Calculated properties

We ran r²SCAN+rVV10 on the band of the O-H stretch of weakly hydrogen-bonded OH bonded to Si (the lower in wavenumber of 2 such; one mode per cell) at the reacting site before the step O-H* + SiH3(NiPr2) → O-SiH3* + HNiPr2 on α-cristobalite SiO2(101) with 4.9 single silanols per nm² (1.6 nm² cell) and found that its mean length of the stretching bonds is 0.968 Å, its Cartesian force constant between the bond's two atoms (along the bond) is 47.1 eV/Å² and its hydrogen-bond length from H to O is 2.30 Å.
We ran binary-encounter-Bethe (BEB) theory on G0W0 levels//ωB97X-D3(BJ) on gaseous ZnEt2(thf) (name: diethyl(tetrahydrofuran)zinc) (remark: not checked against measurements) and found that its total electron-impact ionization cross section at 10 eV is 0.408 Å², its total electron-impact ionization cross section at 12 eV is 1.17 Å², its total electron-impact ionization cross section at 15 eV is 4.00 Å², its total electron-impact ionization cross section at 20 eV is 9.80 Å², its total electron-impact ionization cross section at 30 eV is 18.6 Å² and its total electron-impact ionization cross section at 50 eV is 26.1 Å².
We ran optB86b-vdW on r²SCAN geometries on a substitutional Ca impurity at the Ti site in tetragonal Ti₂CN [I4₁/amd, #141] (ordered alloy) (remark: not checked against measurements) and found that its solution energy (against bulk Ca and bulk Ti) is 3.44 eV.
When a substitutional As impurity at the O site in c-indium oxide (1E20 defects/cm3 of charge +3, As shifted off its lattice site (interstitial-like, adjacent vacancy), no phonon scattering by carriers, single-mode RTA, 300 K) is calculated with PBEsol (partly with r²SCAN force constants) + T-matrix and Boltzmann transport (remark: the same calculation in r2SCAN missed its lab check on dopants that give free carriers; the defect's scattering is probably a little low), the phonon frequency (below which 50% of the heat is carried) is 1.1 THz and the phonon mean free path (below which 50% of the heat is carried) is 110 nm.
We ran rev-vdW-DF2 on a single Ge adatom on clean ZrN(100) (remark: the same calculation in r2SCAN+rVV10 missed its lab check on barriers; the program warned about an electronic state) and found that its hopping diffusion barrier in the easiest direction is 1.421 eV.
When the Hf–F complex (Hf_Zr–F_O) in monoclinic zirconia [P2₁/c, #14] (charge 0, spin 1/2, on the O site with 3 Zr at a mean 2.09 Å, about C1 symmetry, nucleus: Zr with 7 O at 2.04 to 2.28 Å, 3.37 Å from the atom with the most spin) is calculated with r²SCAN on HSE06 geometries (remark: not checked against measurements), the quadrupole coupling eQVzz/h of ⁹¹Zr is -20.9 MHz.
When a single Ta adatom on bare CoSi2(111), ending in a Si-Co-Si trilayer is calculated with r²SCAN+rVV10 (remark: this method missed its lab check on metal adatoms), the adsorption energy from the free atom (negative if bound) is -8.658 eV.
When a surface Hf atom (bonded to 6 O, and to O of the adsorbate; 1.9 Å below the adsorbate-free surface's top heavy atom; one of 2 alike) beside the adsorbed product of the step Fe(CO)5 → Fe(CO)4* + CO on hydroxylated m-HfO₂(-111) slab with 2.3 singly coordinated and 2.3 bridge-bonded OH groups per nm² of surface (surface coverage 0.76 nm⁻²) is calculated with HSE06 ΔSCF on r²SCAN+rVV10 geometries (remark: its lab check passed, but had no case like this; the product may have lower forms; less sure, as electrons probably drifted into a level that the hole pulls down; less sure for a transition metal in a compound), the core-level Hf 4f7/2 binding-energy shift (relative to the substrate's own line) is 0.22 eV.
We ran HSE06 on r²SCAN geometries on an O atom (bonded to 1 In and 2 Zn at 1.86 to 2.09 Å) in amorphous InGaZnO_x (In/Ga/Zn molar ratio 2/1/3) (quenched sample no. 3, free of defects) (remark: such values missed their lab check; a learned potential made the glass) and found that its quadrupole coupling C_Q of ¹⁷O is 3.95 MHz.
We ran DFT (r2SCAN) on bismuth at the Σ3 (110) twist boundary in body-centered cubic molybdenum (substitutional at the most compressed Mo site, one solute per 0.84 nm²) (remark: this method missed its lab check) and found that its segregation energy from a substitutional site in bulk Mo (negative if bound) is 0.11 eV.
We ran LAK on r²SCAN geometries on an O atom (bonded to 3 In and 1 Zn; 3.41 Å from the defect) at interstitial H (charge -1; as a hydroxyl; nearest metals In at 2.4 Å, In at 2.6 Å, Zn at 2.7 Å, Zn at 2.7 Å and In at 2.8 Å) in amorphous In-Zn oxide (In:Zn = 2:1) (remark: such values missed their lab check; a learned potential made the glass; it may ionize in a larger cell; metals trap two of the electrons, and in HSE06 such forms are almost never as stable as charge +1) and found that its quadrupole coupling C_Q of ¹⁷O is -1.38 MHz.
When the elementary step IrO₃* + * → IrO₂* + O* on Ir(100) is calculated with r²SCAN+rVV10//rev-vdW-DF2 (remark: this method puts whole depositions too far uphill), the reaction energy (each species adsorbed separately) is -1.13 eV.
We ran DFT (r2SCAN) on the vacancy–B complex (v_C–B_C) in 4H-silicon carbide (kk configuration on C sites, total magnetic moment 1 μ_B for q = 0 and 0 μ_B for q = -1) (remark: this method missed its lab check) and found that its transition level above valence band (0/-1) is 1.69 eV and its transition level below conduction band (0/-1) is 0.91 eV.
When the elementary step Mo(PF₃)* → PF₃* + Mo* on an Mo/N-terminated β-Mo₂N(001) slab is calculated with harmonic transition-state theory on RPBE//rev-vdW-DF2 (remark: further bonds break past the saddle), the log10 of the forward rate constant in s⁻¹ (200 °C) is 8.3, the log10 of the forward rate constant in s⁻¹ (300 °C) is 8.9, the log10 of the forward rate constant in s⁻¹ (400 °C) is 9.4 and the log10 of the backward rate constant in s⁻¹ (300 °C, per site at unit coverages) is 11.2.
When the reaction GeH4(g) → GeH3* + H* (dissociative adsorption; GeH3 goes to the Al atom and H to the As atom) at two bonded surface atoms (bare Al and bare As) on clean AlAs(110) (1.36 nm² cell) is calculated with RPBE//r²SCAN+rVV10 (remark: not checked against measurements), the adsorption energy before reaction (negative if bound) is 0.02 eV, the reaction energy (from the separated reactants to the product) is 0.49 eV and the reaction energy (from the separated reactants to the product, at the best site found) is -0.16 eV.
When Hg-substituted InSb (F-43m, 3.12% Hg occupancy on the In site, 4.5×10²⁰ cm⁻³) (periodic doping, neutral charge state, lattice vectors held at pristine r2SCAN+rVV10 values, SOC off) is calculated with HSE06 on r²SCAN geometries (remark: not checked against measurements), the Fermi level below the valence band edge (undoped host with as many holes in jellium) is 0.205 eV.
When CH₃CHCHC* → CH₃CCHC* + H* on Al/Ru-terminated RuAl(110) is calculated with optB88-vdW//rev-vdW-DF2 (remark: not checked against measurements), the reaction energy (each species adsorbed separately) is 0.12 eV.
When Be on In's site next to Sn on In's site in zinc-blende InP [F-43m] (charge 0, atom: P with 1 Be at 2.30 Å, 1 Sn at 2.54 Å and 2 In at 2.60 Å, 2.3 Å from the defect) is calculated with DFT (r2SCAN), the Bader charge of P (ground state) is -0.98 e and the change in the Bader charge of P (from the perfect crystal) is -0.16 e.
We ran PBEsol ΔSCF on r²SCAN+rVV10 geometries on a surface Zn atom (bonded to 3 F and O, and to Cl of the adsorbate; 1.4 Å below the adsorbate-free surface's top heavy atom) beside intact adsorbed HfCl4 on wurtzite ZnO(10-10) fluorinated to 11.9 F/nm² (surface coverage 0.75 nm⁻²) (remark: its lab check passed, but had no case like this; the surface is metastable, as it has a lower form; its calibration, in a metal, may not carry over; at best metastable, as a reacted form is lower; a bond of the surface opens) and found that its core-level Zn 2p3/2 binding energy (from the vacuum level of the adsorbate-free surface, calibrated to one measured line) is 1028.08 eV.
When the anatase polymorph of TiO₂ with 1 La and 1 V incorporated substitutionally at Ti sites for every 16 formula units (space group P1, lowest-energy configuration sampled, fully relaxed at zero pressure, a ≤ b in the parent anatase frame, single domain, strain held fixed, 0 K) is calculated with r²SCAN+rVV10 with PBEsol's Born charges and ε∞ (remark: this method missed its lab check; seems to include a switch that may be irreversible; the cell is polar, so this may be a frozen ferroelectric's response), the permittivity between fields of ±1 MV/cm (along a) is 116, the polarization induced by 1 MV/cm (along a, in the stiffer sense) is 9.46 μC/cm², the energy density stored at 1 MV/cm (along a, in the stiffer sense) is 3.01 J/cm³, the polarization induced by 1 MV/cm (along a, in the softer sense) is 10.88 μC/cm² and the energy density stored at 1 MV/cm (along a, in the softer sense) is 3.30 J/cm³.
We ran HSE06-D3(BJ)//r²SCAN+rVV10 on the reaction Sc* + 3 Hhfac(g) → Sc vacancy holding 3 H + Sc(hfac)3(g) at a top Sc atom (originally bonded to 5 O) on bare bixbyite Sc2O3(111) (1.67 nm² cell) (remark: r2SCAN+rVV10 missed its lab check on which materials etch; the last uptake includes an O atom's return to its site) and found that its overall reaction energy per atom removed is -1.62 eV.
We ran HSE06 at r²SCAN's lattice on the N–B complex (Nᵢ–B_Ga) in wurtzite gallium nitride (charge 0, Cs symmetry, local vibrational mode: the 2nd highest of 10, shared by the defect's N and B) and found that its harmonic wavenumber is 981 cm-1.
When a C vacancy (charge -2; 3.8 Å into the 4H-SiC from the interface at the Si face (0001) of 4H-SiC; nearest its centre are Si at 1.2 Å, Si at 1.9 Å and Si at 1.9 Å) in a stack of SiO2 on the polar faces of 4H-SiC is calculated with PBEsol on HSE06 geometries (remark: atoms' shifts narrowly missed their lab check; one small model of the interface), the initial-state Si 2p binding-energy shift caused by the defect (one atom 1.2 Å from the defect's centre) is -0.77 eV, the initial-state Si 2p binding-energy shift caused by the defect (one atom 1.9 Å from the defect's centre, the lower in value of 2 sorts there) is -1.34 eV, the initial-state Si 2p binding-energy shift caused by the defect (mean over 2 atoms 1.9 Å from the defect's centre, the higher in value of 2 sorts there) is -1.23 eV, the initial-state C 1s binding-energy shift caused by the defect (mean over 2 atoms 3.0 Å from the defect's centre, the lower in value of 2 sorts there) is -0.95 eV, the initial-state C 1s binding-energy shift caused by the defect (mean over 2 atoms 3.0 Å from the defect's centre, the higher in value of 2 sorts there) is -0.46 eV and the initial-state C 1s binding-energy shift caused by the defect (one atom 3.1 Å from the defect's centre, the lower in value of 2 sorts there) is -1.15 eV.
When the etch step (*N)2(*NH)Si(CF3) + HCl(g) → (*N)2(*NH)SiCl + CHF3(g) (HCl replacing CF3) on β-Si₃N₄(0001) slab capped with 6.0 NH₂/nm² and 6.0 NH/nm² (1.50 nm² surface cell) is calculated with rev-vdW-DF2//r²SCAN+rVV10 (remark: r2SCAN+rVV10 missed its lab check on barriers; a higher saddle may lie on the way; a proton is already shared or passed in the adsorbed state), the activation barrier (from the adsorbed state) is 2.82 eV.
When gaseous SiCl3(OSiH3) (name: trichloro(siloxy)silane) is calculated with binary-encounter-Bethe (BEB) theory on G0W0 levels//ωB97X-D3(BJ) (remark: not checked against measurements), the total electron-impact ionization cross section at 100 eV is 17.1 Å², the total electron-impact ionization cross section at 200 eV is 13.3 Å², the total electron-impact ionization cross section at 500 eV is 7.68 Å² and the total electron-impact ionization cross section at 1000 eV is 4.61 Å².
We ran LAK with a full core hole on r²SCAN geometries on an O atom (neighbours Ga at 1.84 Å (which has 4 O), Ga at 1.90 Å (5 O), Ga at 2.05 Å (5 O)) in amorphous Ga-Zn oxide (Ga:Zn = 5:1) (defect-free, quenched sample 8, 1 eV broadening, energy scale calibrated to ZnO's measured peak) (remark: not checked against measurements; a learned potential made the glass) and found that its peak cross-section of the O K-edge absorption (1st of 3 peaks) is 1.01 Mb, its peak cross-section of the O K-edge absorption (2nd of 3 peaks) is 0.80 Mb and its peak cross-section of the O K-edge absorption (3rd of 3 peaks) is 0.33 Mb.
When gaseous Hdmamp (name: 1-dimethylamino-2-methyl-2-propanol) is calculated with binary-encounter-Bethe (BEB) theory on G0W0 levels//ωB97X-D3(BJ) (remark: not checked against measurements), the electron energy at the peak of the ionization cross section is 76 eV.
When strontium-doped Hf₀.₅Zr₀.₅O₂ in the polar Pca2_1 phase, Sr on 3.12% of cation sites with compensating V_O on 1.56% of O sites ((001) film, εxx = εyy = +1%, single SQS cell (Zr₁₆Hf₁₅SrO₆₃), lowest unconstrained switching pathway found, 32 f.u. switched) is calculated with DFT (LDA) (remark: not checked against measurements), the switching barrier is 35.0 meV per formula unit.
When the gas-phase reaction Si(CH₃)₂(OCH₃)₂ + CH₃OH → Si(CH₃)(OCH₃)₃ + CH₄ is calculated with CCSD(T)//ωB97X-D3(BJ) (remark: the same calculation in ωB97M-V missed its lab check on activation energies), the activation enthalpy at 298 K (from separated reactants, singlet path) is 165.2 kJ/mol.
When an O atom (bonded to 3 Ga; 3.63 Å from the defect) at interstitial H (charge +1; as a hydroxyl; nearest metals Ga at 2.4 Å, Zn at 2.4 Å, Ga at 2.6 Å, Ga at 3.1 Å and Ga at 3.3 Å) in amorphous ternary oxide containing gallium and zinc in a mole ratio of 2 to 1 is calculated with DFT (r2SCAN) (remark: not checked against measurements; a learned potential made the glass; without the cell's charged background, about 0.2 eV higher per unit of positive charge; with the core hole its sign may differ), the initial-state O 1s binding-energy shift (relative to its element's mean in the defect-free film) is 0.86 eV and the initial-state O 1s binding-energy shift (relative to the same atom without the defect) is 0.44 eV.
When the IrO₂/o-Hf₀.₅Zr₀.₅O₂/IrO₂ stack in short circuit ((001)-oriented Pca2_1 film, O-terminated (100) electrodes) (8 cation planes thick, ordered alloy, rutile IrO2 strained to fit the film, abrupt single-domain model, polarization counted from cubic fluorite, with 1/2 O removed for each outermost cation at its top interface, at the bottom electrode) is calculated with PBEsol on r²SCAN+rVV10 geometries (remark: the same calculation in r2SCAN+rVV10 missed its lab check; an electrode reconstructed; includes any change in the interface's bonding), the change in the electron barrier on polarization switching (pointing away from the electrode minus toward it) is 2.04 eV.
We ran DFT (r2SCAN) on In on Zr's site in amorphous ZrB2 (mean over sites) (remark: not checked against measurements; a learned potential made the glass; some hops end in hardly any well; only 2 sites gave a value; sites were chosen for an easy hop of the host's atom) and found that its barrier to hop into a neighbouring Zr vacancy is 0.36 eV and its activation energy of the vacancy hop relative to Zr's own (barrier difference less binding) is -1.25 eV.